Calculated properties

[DFT-LDA] Pd4Au7 (space group P-1), (100) surface, 9.6 Å film (remark: doubtful: it includes the strain energy of another functional's geometry): surface energy = 1.83 J/m²
[rVV10] VMo3S3Se5 (space group P3m1), point defect Ti_Mo (site 1 of 3), 1 out of 9 (remark: doubtful): net spin moment of the cell = 2.471 μB